Calculated properties

Interstitial Ru in zinc-blende InP (F-43m) was studied in r2SCAN+rVV10 (remark: this charge state isn't settled), where its nearest-neighbor Ru-P distance (charge state +2) equals 2.32 Å and its nearest-neighbor Ru-P distance (charge state +1) equals 2.33 Å.